{"compound": "MnFe₂AuN", "space_group": "P4/mmm, no. 123", "method": "r2SCAN", "L* value": 75, "a* (CIELAB colour)": 0.00, "b* (CIELAB color)": 4, "metric chroma C*ab": 4}
{"compound": "Ba2SrB18", "space_group": "P4/mmm", "method": "r2SCAN", "L* value": 63, "a* (CIELAB colour)": 0.00, "b* (CIELAB color)": 1, "metric chroma C*ab": 1}
{"compound": "La₃ZnN", "space_group": "Pnma, no. 62", "method": "r²SCAN+rVV10", "L* value": 80, "a* (CIELAB colour)": -3, "b* (CIELAB color)": 4, "metric chroma C*ab": 5}
{"compound": "Y₃Ir₈In", "space_group": "R3m, no. 160", "method": "r2SCAN", "L* value": 86, "a* (CIELAB colour)": 0.00, "b* (CIELAB color)": 6, "metric chroma C*ab": 6}
{"compound": "Ca2RhZn3", "space_group": "R-3m", "method": "r2SCAN", "L* value": 82, "a* (CIELAB colour)": 0.00, "b* (CIELAB color)": 4, "metric chroma C*ab": 4}
{"compound": "Zr₄N", "space_group": "Cmce, no. 64", "method": "r2SCAN", "L* value": 78, "a* (CIELAB colour)": 1, "b* (CIELAB color)": 2, "metric chroma C*ab": 2}
{"compound": "Zr₄RhC₂", "space_group": "Cmcm, no. 63", "method": "r2SCAN", "L* value": 73, "a* (CIELAB colour)": 2, "b* (CIELAB color)": 5, "metric chroma C*ab": 5}
{"compound": "ZrTiCN", "space_group": "R3m", "method": "r2SCAN", "L* value": 56, "a* (CIELAB colour)": 1, "b* (CIELAB color)": -12, "metric chroma C*ab": 12}
{"compound": "Pt2ZrGa", "space_group": "Cmcm", "method": "r2SCAN", "L* value": 76, "a* (CIELAB colour)": 1, "b* (CIELAB color)": 0.00, "metric chroma C*ab": 1}
{"compound": "Hg3Tl4S2", "space_group": "C2/m", "method": "r²SCAN+rVV10", "L* value": 74, "a* (CIELAB colour)": 2, "b* (CIELAB color)": -3, "metric chroma C*ab": 4}
{"compound": "Mg₃Zn₂In", "space_group": "P4/mmm, no. 123", "method": "r2SCAN", "L* value": 90, "a* (CIELAB colour)": 1, "b* (CIELAB color)": -4, "metric chroma C*ab": 4}
{"compound": "Ca₃Zn₃Ga₂", "space_group": "Cmcm, no. 63", "method": "r2SCAN", "L* value": 82, "a* (CIELAB colour)": -1, "b* (CIELAB color)": 6, "metric chroma C*ab": 6}
{"compound": "CrNi₂Pd", "space_group": "P4/mmm, no. 123", "method": "r2SCAN", "L* value": 86, "a* (CIELAB colour)": -1, "b* (CIELAB color)": 3, "metric chroma C*ab": 3}
{"compound": "YSc₂HfN₄", "space_group": "P2/m, no. 10", "method": "r2SCAN", "L* value": 36, "a* (CIELAB colour)": -7, "b* (CIELAB color)": -28, "metric chroma C*ab": 29}
{"compound": "Dy₂PtAl₆Si₄", "space_group": "R3̄m, no. 166", "method": "r2SCAN", "L* value": 78, "a* (CIELAB colour)": 0.00, "b* (CIELAB color)": 7, "metric chroma C*ab": 7}
{"compound": "PtZn2", "space_group": "Cmcm", "method": "r2SCAN", "L* value": 82, "a* (CIELAB colour)": 0.00, "b* (CIELAB color)": 7, "metric chroma C*ab": 7}
{"compound": "SrMg₂Al₉", "space_group": "R3̄m, no. 166", "method": "r2SCAN", "L* value": 90, "a* (CIELAB colour)": 1, "b* (CIELAB color)": -1, "metric chroma C*ab": 1}
{"compound": "CsOsIrP₂", "space_group": "I4̄m2, no. 119", "method": "r2SCAN", "L* value": 68, "a* (CIELAB colour)": 1, "b* (CIELAB color)": -3, "metric chroma C*ab": 3}
{"compound": "Sc₁₂Ni₆Te", "space_group": "Im3̄, no. 204", "method": "r2SCAN", "L* value": 77, "a* (CIELAB colour)": -2, "b* (CIELAB color)": 4, "metric chroma C*ab": 5}
{"compound": "AgAu₃", "space_group": "P6₃/mmc, no. 194", "method": "r2SCAN", "L* value": 86, "a* (CIELAB colour)": 11, "b* (CIELAB color)": 17, "metric chroma C*ab": 20}
{"compound": "Mg₇Ag₂Au₂", "space_group": "Imm2, no. 44", "method": "r2SCAN", "L* value": 87, "a* (CIELAB colour)": -2, "b* (CIELAB color)": 0.00, "metric chroma C*ab": 2}
{"compound": "Ba₃Mg", "space_group": "P4/mmm, no. 123", "method": "r2SCAN", "L* value": 75, "a* (CIELAB colour)": 4, "b* (CIELAB color)": 4, "metric chroma C*ab": 6}
{"compound": "Ni₂Te", "space_group": "P3̄m1, no. 164", "method": "r²SCAN+rVV10", "L* value": 77, "a* (CIELAB colour)": 0.00, "b* (CIELAB color)": 2, "metric chroma C*ab": 2}
{"compound": "ThRuGa₂", "space_group": "P2₁/m, no. 11", "method": "r2SCAN", "L* value": 78, "a* (CIELAB colour)": -1, "b* (CIELAB color)": 1, "metric chroma C*ab": 1}
{"compound": "CaLa₂CBi", "space_group": "P4/mmm, no. 123", "method": "r²SCAN+rVV10", "L* value": 65, "a* (CIELAB colour)": -1, "b* (CIELAB color)": -5, "metric chroma C*ab": 5}
{"compound": "Ba₂AuAs₃", "space_group": "Fmmm, no. 69", "method": "r²SCAN+rVV10", "L* value": 72, "a* (CIELAB colour)": 0.00, "b* (CIELAB color)": 3, "metric chroma C*ab": 3}
{"compound": "Ba₂Pt₄Zn₃In", "space_group": "P4̄m2, no. 115", "method": "r2SCAN", "L* value": 80, "a* (CIELAB colour)": 2, "b* (CIELAB color)": 13, "metric chroma C*ab": 14}
{"compound": "Sc2MgAg2", "space_group": "P4/mbm", "method": "r2SCAN", "L* value": 81, "a* (CIELAB colour)": 0.00, "b* (CIELAB color)": 4, "metric chroma C*ab": 4}
{"compound": "Sc₂Pd₄CuSn", "space_group": "R3̄m, no. 166", "method": "r2SCAN", "L* value": 69, "a* (CIELAB colour)": 10, "b* (CIELAB color)": -2, "metric chroma C*ab": 10}
{"compound": "Y₄NiIr₃", "space_group": "Pmmm, no. 47", "method": "r2SCAN", "L* value": 74, "a* (CIELAB colour)": 9, "b* (CIELAB color)": 13, "metric chroma C*ab": 16}
{"compound": "Y₂NiGa₇", "space_group": "P4mm, no. 99", "method": "r2SCAN", "L* value": 83, "a* (CIELAB colour)": 0.00, "b* (CIELAB color)": 2, "metric chroma C*ab": 2}
{"compound": "Ti₆O", "space_group": "P3̄1c, no. 163", "method": "r2SCAN", "L* value": 80, "a* (CIELAB colour)": -1, "b* (CIELAB color)": 1, "metric chroma C*ab": 1}